K2NaYI6 (space group R3, No. 146), sulfur atom occupying an iodine lattice site (site 2 of 2), on 1 of 18 sublattice sites by DFT (r2SCAN) => net spin magnetisation per cell 1 μB, largest on-site spin moment 0.635 μB
UNiGa5 (space group P4/mmm, No. 123), neutral nickel-on-gallium antisite (12-fold site), simulation box of 28 atoms by HSE12s (remark: not the ground state; doubtful) => net spin magnetisation per cell 10.37 μB
ordered Cd0.625Zn0.375S0.75Te0.25 (space group R3m, No. 160), antimony atom occupying a cadmium lattice site (site 5 of 5), on 1 of 15 sublattice sites by DFT-PBEsol (remark: doubtful) => net spin magnetisation per cell 0.249 μB, largest on-site spin moment 0.058 μB
Mg2SiTe4 (space group I-42m, No. 121), arsenic atom occupying a tellurium lattice site, on 1 of 20 sublattice sites by WC => net spin magnetisation per cell 1 μB, largest on-site spin moment 0.689 μB